When the loss of SiH$_3$ from Co(SiH$_3$)(CO)$_2$ to give Co(CO)$_2$ in the gas phase is calculated with B2GP-PLYP-D3(BJ)//ωB97X-D3(BJ) (remark: not checked against measurements; the double hybrid and the other functionals disagree; a ground state's spin is unsure; spin-contaminated), the bond dissociation energy at 0 K is 1.02 eV. When CH$_3$F → CH$_2$F + H (gas phase) is calculated with B2GP-PLYP-D3(BJ)//ωB97X-D3(BJ) (remark: not checked against measurements), the bond dissociation energy at 0 K is 4.20 eV. When the gas-phase dissociation HfCl4(thf) → HfCl4 + THF (thf: tetrahydrofuran) is calculated with B2GP-PLYP-D3(BJ)//ωB97X-D3(BJ) (remark: not checked against measurements), the bond dissociation energy at 0 K is 1.07 eV. When the gas-phase dissociation CH2FO → HCHO + F (parent molecule: fluoromethoxy radical) is calculated with B2GP-PLYP-D3(BJ)//ωB97X-D3(BJ) (remark: not checked against measurements), the bond dissociation energy at 0 K is 1.76 eV. We ran ωB97M-V//ωB97X-D3(BJ) on the gas-phase dissociation TiMeCl3 → TiMeCl2 + Cl (remark: not checked against measurements) and found that its bond dissociation energy at 0 K is 4.03 eV. We ran B2GP-PLYP-D3(BJ)//ωB97X-D3(BJ) on the gas-phase dissociation AlH2Me → AlH2 + CH3 (remark: not checked against measurements) and found that its bond dissociation energy at 0 K is 3.43 eV. When the gas-phase dissociation WO(OMe) → W(OMe) + O is calculated with PBE0-D3(BJ)//ωB97X-D3(BJ) (remark: not checked against measurements; a ground state's spin is unsure), the bond dissociation energy at 0 K is 7.76 eV. We ran CCSD(T)//ωB97X-D3(BJ) on SiHF$_2$Br → SiHF$_2$ + Br (gas phase) (remark: not checked against measurements) and found that its bond dissociation energy at 0 K is 4.22 eV. When ReOF$_3$ → ReF$_3$ + O (gas phase) is calculated with PBE0-D3(BJ)//ωB97X-D3(BJ) (remark: not checked against measurements), the bond dissociation energy at 0 K is 6.14 eV. When the gas-phase dissociation ReBr → Re + Br is calculated with CCSD(T)//ωB97X-D3(BJ) (remark: not checked against measurements; includes a large, rough spin-orbit shift; a ground state's spin is unsure), the bond dissociation energy at 0 K is 2.51 eV. When the gas-phase dissociation ZnMe(CF3) → ZnMe + CF3 is calculated with CCSD(T)//ωB97X-D3(BJ) (remark: not checked against measurements), the bond dissociation energy at 0 K is 3.36 eV. We ran r2SCAN-D4//ωB97X-D3(BJ) on the gas-phase dissociation TeMe → Te + CH3 (remark: not checked against measurements) and found that its bond dissociation energy at 0 K is 2.14 eV. When the gas-phase dissociation nOctSH → CH3CH2CH2CH2CH2CH2CH2 + CH2SH (parent molecule: 1-octanethiol) is calculated with B2GP-PLYP-D3(BJ)//ωB97X-D3(BJ) (remark: not checked against measurements), the bond dissociation energy at 0 K is 3.44 eV. When ZrCl$_3$(NH$_2$) → ZrCl$_2$(NH$_2$) + Cl (gas phase) is calculated with ωB97M-V//ωB97X-D3(BJ) (remark: not checked against measurements), the bond dissociation energy at 0 K is 4.95 eV. When SnF$_3$Cl → SnF$_2$Cl + F (gas phase) is calculated with r2SCAN-D4//ωB97X-D3(BJ) (remark: not checked against measurements), the bond dissociation energy at 0 K is 4.50 eV. When the loss of OCH$_2$CF$_3$ from SiCl$_3$(OCH$_2$CF$_3$) to give SiCl$_3$ in the gas phase is calculated with ωB97M-V//ωB97X-D3(BJ) (remark: not checked against measurements), the bond dissociation energy at 0 K is 5.03 eV. We ran B2GP-PLYP-D3(BJ)//ωB97X-D3(BJ) on the gas-phase dissociation As(OMe)3 → As(OMe)2 + OCH3 (remark: not checked against measurements) and found that its bond dissociation energy at 0 K is 3.31 eV. We ran CCSD(T)//ωB97X-D3(BJ) on the gas-phase dissociation Zr(OiPr) → Zr + OiPr (remark: not checked against measurements; an atom's spin-orbit lowering may be too small) and found that its bond dissociation energy at 0 K is 5.06 eV. We ran ωB97M-V//ωB97X-D3(BJ) on the gas-phase dissociation SiMe2(SMe) → SiMe2 + SMe (remark: not checked against measurements) and found that its bond dissociation energy at 0 K is 2.56 eV. We ran r2SCAN-D4//ωB97X-D3(BJ) on the gas-phase dissociation Ru(PhEt)(dmbd) → Ru(dmbd) + PhEt (PhEt: ethylbenzene, dmbd: 2,3-dimethylbutadiene) (remark: not checked against measurements) and found that its bond dissociation energy at 0 K is 3.18 eV. When GeH$_3$I → GeH$_2$I + H (gas phase) is calculated with B2GP-PLYP-D3(BJ)//ωB97X-D3(BJ) (remark: not checked against measurements), the bond dissociation energy at 0 K is 3.37 eV. We ran PBE0-D3(BJ)//ωB97X-D3(BJ) on InFCl$_2$ → InFCl + Cl (gas phase) (remark: not checked against measurements) and found that its bond dissociation energy at 0 K is 3.56 eV. We ran B2GP-PLYP-D3(BJ)//ωB97X-D3(BJ) on MoO$_2$Cl$_2$(OH$_2$) → MoO$_2$Cl(OH$_2$) + Cl (gas phase) (remark: not checked against measurements) and found that its bond dissociation energy at 0 K is 3.77 eV. We ran r2SCAN-D4//ωB97X-D3(BJ) on the gas-phase dissociation SnF3(NH2) → SnF3 + NH2 (remark: not checked against measurements) and found that its bond dissociation energy at 0 K is 2.86 eV. When AcOH → OAc + H (gas phase) (parent molecule: acetic acid) is calculated with PBE0-D3(BJ)//ωB97X-D3(BJ) (remark: not checked against measurements), the bond dissociation energy at 0 K is 4.42 eV. When CH$_3$CHF → CH$_3$CH + F (gas phase) (parent molecule: 1-fluoroethyl radical) is calculated with B2GP-PLYP-D3(BJ)//ωB97X-D3(BJ) (remark: not checked against measurements; a ground state's spin is unsure), the bond dissociation energy at 0 K is 5.16 eV. We ran r2SCAN-D4//ωB97X-D3(BJ) on the gas-phase dissociation Ru(PhEt)(cod) → Ru(cod) + PhEt (PhEt: ethylbenzene, cod: 1,5-cyclooctadiene) (remark: not checked against measurements) and found that its bond dissociation energy at 0 K is 2.54 eV. When the gas-phase dissociation PCl2(NEt2) → PCl2 + NEt2 is calculated with PBE0-D3(BJ)//ωB97X-D3(BJ) (remark: not checked against measurements), the bond dissociation energy at 0 K is 2.94 eV. When VI$_3$ → VI$_2$ + I (gas phase) is calculated with PBE0-D3(BJ)//ωB97X-D3(BJ) (remark: not checked against measurements), the bond dissociation energy at 0 K is 2.11 eV. When scission of the bond to H in gaseous SiH$_2$=NH yielding SiH$_2$N (parent molecule: silanimine) is calculated with ωB97M-V//ωB97X-D3(BJ) (remark: not checked against measurements), the bond dissociation energy at 0 K is 4.63 eV. We ran B2GP-PLYP-D3(BJ)//ωB97X-D3(BJ) on MoBr$_3$ → MoBr$_2$ + Br (gas phase) (remark: not checked against measurements) and found that its bond dissociation energy at 0 K is 3.42 eV. We ran B2GP-PLYP-D3(BJ)//ωB97X-D3(BJ) on the gas-phase dissociation InMe(vinyl) → InMe + C2H3 (remark: not checked against measurements) and found that its bond dissociation energy at 0 K is 1.41 eV.